Calculations on tetragonal WFe₂Ni in P4/mmm with r²SCAN yield a d(log moment)/d(log volume) of 2.55 and a bulk modulus B of 229 GPa.
Calculations on orthorhombic Sc₃MnB₇ in Cmcm with r²SCAN yield a d(log moment)/d(log volume) of 2.72 and a bulk modulus B of 195 GPa.
Calculations on cubic HfNiRhGa in F4̄3m with r²SCAN yield a d(log moment)/d(log volume) of 2.57 and a bulk modulus B of 187 GPa.
With r²SCAN, we obtain for tetragonal Sc₂MnPtC in P4/mmm a d(log moment)/d(log volume) of 0.80 and a bulk modulus B of 133 GPa.
With r²SCAN, we obtain for orthorhombic Ti₃Zn₂In₂ in Cmmm a d(log moment)/d(log volume) of 3.41 and a bulk modulus B of 103 GPa.
With r²SCAN, we obtain for monoclinic V₁₁FeB₈ in P2/m a d(log moment)/d(log volume) of 2.45 and a bulk modulus B of 264 GPa.
Calculations on orthorhombic YFe₆Ge₆ in Cmcm with r²SCAN yield a d(log moment)/d(log volume) of 0.85 and a bulk modulus B of 127 GPa.
With r²SCAN, we obtain for tetragonal Ti₄NbNi in P4/mmm a d(log moment)/d(log volume) of 4.23 and a bulk modulus B of 136 GPa.
With r2SCAN+rVV10, we obtain for rhombohedral La₈PtP₃Te₄ in R3̄m a d(log moment)/d(log volume) of 2.63 and a bulk modulus B of 65.5 GPa.
With r²SCAN, we obtain for orthorhombic LaFe₂B₆ in Immm a d(log moment)/d(log volume) of 2.99 and a bulk modulus B of 192 GPa.
With r²SCAN, we obtain for monoclinic Ba₈CaAu₄ in C2/m a d(log moment)/d(log volume) of -1.55 and a bulk modulus B of 14.3 GPa.
Calculations on hexagonal Hf₃Co₂RhGa₃ in P6̄2m with r²SCAN yield a d(log moment)/d(log volume) of 3.03 and a bulk modulus B of 154 GPa.
With r²SCAN, we obtain for tetragonal Ti₃VZn₂ in P4/mmm a d(log moment)/d(log volume) of 2.40 and a bulk modulus B of 119 GPa.
Calculations on YbFe4Sb12 in Im-3 with r²SCAN yield a d(log moment)/d(log volume) of 3.86 and a bulk modulus B of 73.4 GPa.
With r²SCAN, we obtain for hexagonal CeCuSn in P6₃/mmc a d(log moment)/d(log volume) of 0.13 and a bulk modulus B of 66.3 GPa.
With r²SCAN, we obtain for rhombohedral Hf₂AuAl₃ in R3̄m a d(log moment)/d(log volume) of 0.99 and a bulk modulus B of 141 GPa.
Calculations on hexagonal Ce₃Ru₄Al₁₂ in P6₃/mmc with r²SCAN yield a d(log moment)/d(log volume) of 3.53 and a bulk modulus B of 120 GPa.
With r²SCAN, we obtain for cubic V₆NiGe in Pm3̄ a d(log moment)/d(log volume) of 1.63 and a bulk modulus B of 199 GPa.
Calculations on FeCoRuGe in F-43m with r²SCAN yield a d(log moment)/d(log volume) of 0.22 and a bulk modulus B of 223 GPa.
Calculations on rhombohedral Y₃Sc₂ in R3̄m with r²SCAN yield a d(log moment)/d(log volume) of 0.52 and a bulk modulus B of 42.2 GPa.
Calculations on orthorhombic Sc₆Mn₂Sn in Immm with r²SCAN yield a d(log moment)/d(log volume) of 1.17 and a bulk modulus B of 61.9 GPa.
Calculations on Ni3Ir2Pt2 in C2/m with r²SCAN yield a d(log moment)/d(log volume) of 2.74 and a bulk modulus B of 250 GPa.
With r2SCAN+rVV10, we obtain for orthorhombic La₆BiS₄ in Cmcm a d(log moment)/d(log volume) of 0.56 and a bulk modulus B of 70.9 GPa.
Calculations on monoclinic Mn₂Pd₃Al in P2/m with r²SCAN yield a d(log moment)/d(log volume) of 0.45 and a bulk modulus B of 143 GPa.
Calculations on rhombohedral Ni₃Ga₂Te₂ in R3̄m with r²SCAN yield a d(log moment)/d(log volume) of 4.35 and a bulk modulus B of 22.9 GPa.
With r²SCAN, we obtain for tetragonal Mg₂FePt₉ in P4/mmm a d(log moment)/d(log volume) of 0.67 and a bulk modulus B of 218 GPa.
With r²SCAN, we obtain for Ru2PdPt3 in P4/mmm a d(log moment)/d(log volume) of 11.5 and a bulk modulus B of 252 GPa.
Calculations on tetragonal Fe₄Al₂C in I4₁/amd with r²SCAN yield a d(log moment)/d(log volume) of 1.45 and a bulk modulus B of 153 GPa.
Calculations on hexagonal Nb₂VMn₃ in P6₃/mmc with r²SCAN yield a d(log moment)/d(log volume) of 2.18 and a bulk modulus B of 134 GPa.
With r²SCAN, we obtain for triclinic BaAgPdF₆ in P1 a d(log moment)/d(log volume) of 0.01 and a bulk modulus B of 57.9 GPa.
With r²SCAN, we obtain for orthorhombic V₂MnB₂ in Immm a d(log moment)/d(log volume) of 5.56 and a bulk modulus B of 217 GPa.
With r²SCAN, we obtain for monoclinic Y₄Fe₃B₆ in C2/m a d(log moment)/d(log volume) of 1.33 and a bulk modulus B of 99.5 GPa.